When BaTi28Tc26Pd4 [P4/mmm] is calculated with r2SCAN, the formation enthalpy is -0.53 eV/atom.
We ran r2SCAN+rVV10 on La5RhTe4 [P63/mmc] and found that its formation enthalpy is -1.53 eV/atom.
When Pt6MgCa [Fm-3m] is calculated with r2SCAN, the formation enthalpy is -0.61 eV/atom.
We ran r2SCAN on CuSb [P63/mmc] and found that its formation enthalpy is 0.04 eV/atom.
When IrYO5 [C2/c] is calculated with r2SCAN, the formation enthalpy is -1.68 eV/atom.
When Ag2KSbS4 [I222] is calculated with r2SCAN+rVV10, the formation enthalpy is -0.48 eV/atom.
When Co2SiP [P21/c] is calculated with r2SCAN, the formation enthalpy is -0.52 eV/atom.
We ran r2SCAN on NiZnBa2O5 [Amm2] and found that its formation enthalpy is -2.02 eV/atom.
We ran r2SCAN on Ta6Hf2YN10 [Pm] and found that its formation enthalpy is -1.43 eV/atom.
We ran HSE06 on Cu16La7PbO32 [P1] and found that its formation enthalpy is -1.54 eV/atom.
We ran r2SCAN on Mg3Li15N7 [P3m1] and found that its formation enthalpy is -0.54 eV/atom.
When NbCuO3 [R3c] is calculated with r2SCANh, the formation enthalpy is -2.12 eV/atom.
When Ag2CaTe2 [P-3m1] is calculated with r2SCAN+rVV10, the formation enthalpy is -0.79 eV/atom.
We ran r2SCAN on Cu3Ce2Sr10O6N6 [Immm] and found that its formation enthalpy is -1.81 eV/atom.
We ran r2SCAN+U on BIG (Fe5Bi3O12) and found that its formation enthalpy is -1.57 eV/atom.
When Al2Ni3Si3 [P4/nmm] is calculated with r2SCAN, the formation enthalpy is -0.50 eV/atom.
When BaRh2P4 [Fddd] is calculated with r2SCAN, the formation enthalpy is -0.84 eV/atom.
We ran r2SCAN on CsV14S4 [P4/mmm] and found that its formation enthalpy is -0.53 eV/atom.
When GaB2N3 [Cmc21] is calculated with HSE06, the formation enthalpy is -0.87 eV/atom.
We ran HSE06 on WTeO6 [R-3] and found that its formation enthalpy is -1.42 eV/atom.
When Pt5Ni2Co2 [C2/m] is calculated with r2SCAN, the formation enthalpy is -0.11 eV/atom.
When Ta2Ru2NdSrBa2O12 [P42/nnm] is calculated with r2SCAN, the formation enthalpy is -2.77 eV/atom.
When Hf2CaO5 [Cmcm] is calculated with r2SCAN, the formation enthalpy is -3.69 eV/atom.
When pyrochlore V2Lu2O7 is calculated with r2SCAN+U, the formation enthalpy is -3.18 eV/atom.
When Y2CN3Cl [Cmmm] is calculated with r2SCAN, the formation enthalpy is -1.58 eV/atom.
When SnCdAs2 [Pbam] is calculated with PBEsol, the formation enthalpy is -0.03 eV/atom. Measurements on SnCdAs2 (I-42d) find a formation enthalpy of -60.7 kJ/mol, or -0.157 eV/atom.
We ran r2SCANh on Cu16Cd7ZnSi8Te8S24 [Cm] (no spin) and found that its formation enthalpy is -0.55 eV/atom.
When CuAu-I In0.5Al0.5As is calculated with r2SCAN, the formation enthalpy is -0.49 eV/atom.
When GeSb2Br2 [P-3m1] is calculated with r2SCAN+rVV10, the formation enthalpy is -0.29 eV/atom.
We ran r2SCANh on Sr3Ge2Sb4 [Cc] and found that its formation enthalpy is -0.78 eV/atom.
We ran r2SCAN+rVV10 on Tc3Mo2WRbCsSb3Se3 [P21/m] and found that its formation enthalpy is -0.47 eV/atom.
When Sn2MgTe4 [R-3m] is calculated with r2SCAN+rVV10, the formation enthalpy is -0.43 eV/atom.